Simulation summary

In8Al3GaP12 [P1]
functional: PBE+D4
remark: doubtful: it includes the strain energy of another functional's geometry
energy of mixing from In2GaP3 and In2AlP3 in the Cm structure: 0.290 meV/atom